DFT (PBEsol) gives Mo3SiGe5 (C2) a shear sound speed (polycrystalline) of 3.750 km/s and a θ_D from the mean sound velocity of 506.6 K.

LAK gives Ru2AlGe (P4/mmm) an average volume per atom of 14 A^3/atom.

SevenNet-l3i5 (machine-learned potential) gives HfTiRuPtSb2 (Cc, monoclinic) a formation energy from the elements of -0.8 eV atom⁻¹.

PET-MAD-S 1.6 (machine-learned potential) gives K2InLiTeSe (I212121, orthorhombic) a formation energy from the elements of -0.9 eV atom⁻¹.